Calculated properties

Q: What does r2SCAN meta-GGA give for the P_N–V_Ga complex in GaN (total spin moment of 1 μB in the -2 charge state and 0 μB in the -3 charge state) (remark: the same atoms are lower as another defect; one charge would lose its carrier to a band; such values missed their lab check)?
A: The emission width at 0 K (hole capture at charge -3) is 0.34 eV.

Q: What does HSE06 hybrid DFT give for F_O in theta-Al₂O₃ (O site with Al coordination number 3 and average bond distance 1.79 Å, supercell moment 1 μB for charge 0, 0 μB for charge -1, metastable atomic arrangement for charge -1) (remark: one charge is never the lowest (negative U); such values missed their lab check)?
A: The emission width at 0 K (hole capture at charge -1) is 0.73 eV.

Task: estimate the HSE06 hybrid DFT result for Rh_Hf in ordered Hf₀.₅Zr₀.₅O₂ in Pc, no. 7 (total spin moment of 1 μB in the 0 charge state and 0 μB in the -1 charge state) (remark: the host also self-traps holes; such values missed their lab check).
Answer: emission width at 0 K (hole capture at charge -1) 0.50 eV

Q: What does HISS give for Wᵢ in monoclinic HfO₂ (total spin moment of 0 μB in the 0 charge state and 1 μB in the -1 charge state) (remark: the spin is unsure; a lower electronic state was found; the host also self-traps holes; such values missed their lab check)?
A: The emission width at 0 K (hole capture at charge -1) is 0.39 eV.